Simulation summary

hexagonal Cl5Sb in No. 194 by r²SCAN, of the electrons alone → n_max − n_min 0.088, refractive index n 1.691
Ca4Ga2As2S3 in P63/mmc by r²SCAN → theoretical band gap E_g 1.05 eV
cubic ReTc2Ti in No. 225 by PBEsol → ω_log (with SOC) 18.0 meV, London penetration depth λ_L in the clean limit, including SOC 56 nm, clean-limit coherence length with SOC 36 nm, superconducting gap variation over the Fermi surface with SOC 50 %, twice the first moment of the Eliashberg function α²F(ω) with SOC 340 meV²
CaIrSi3 in I4mm by r²SCAN → E_form -0.67 eV per atom
orthorhombic AsF3 in No. 19 by r²SCAN+rVV10 → ν (strongest Raman line) 658 cm⁻¹, scattering efficiency S of the strongest band at Raman shifts above 50 cm⁻¹ 101.1 10⁻⁹ per cm and steradian, differential Raman cross-section per unit volume summed over all non-LO lines above 50 cm⁻¹ 314.3 10⁻⁹ per cm and steradian, area of the strongest Raman peak normalized to the total area above 50 cm⁻¹ (LO phonons omitted) 32 %, highest Γ-point phonon frequency without LO–TO splitting 700 cm⁻¹
orthorhombic AlCY in No. 63 by r²SCAN+rVV10 → solar absorptance of a flat surface 52 %, plasmonic figure of merit −ε′/ε″ at 633 nm 0.00, reflectance R at λ = 633 nm 42 %, light transmittance τ_v of a layer of thickness 10 nm under daylight illumination 30 %, reflectance difference between polarizations at 633 nm 3 points
monoclinic C3N6Sc2 in No. 12 by r²SCAN, of the electrons alone → n_max − n_min 0.790, refractive index n 2.079
LaAuOTe in P4/nmm by r²SCAN with independent particles and r²SCAN's gap, where absorption reaches 1 per μm → optical absorption edge taken at α = 1 μm⁻¹ 1.36 eV
monoclinic BaP2 in No. 14 by r²SCAN+rVV10 → volume 26.6 Å3/atom
rhombohedral C2CoNaO6 in No. 148, compare: mixture by PBE → V_atom (PBE) 10.13 Å3/atom, formation energy ΔE_f at the Perdew–Burke–Ernzerhof level -1.373 eV per atom
KCdSb in P4/nmm by r²SCAN+rVV10 → volumetric mass density 4.82 g/cc, formation energy with respect to competing phases 6 meV atom⁻¹, cohesive energy of the solid 2.20 eV per atom
tetragonal AsLi2Na in No. 119 by r²SCAN → high-frequency relative permittivity 7.13, wavenumber of the lowest optical phonon at the Γ point 44 cm⁻¹, maximum zone-center phonon frequency with LO-TO splitting 402 cm⁻¹, average frequency ω_avg of the polar lattice vibrations 56 cm⁻¹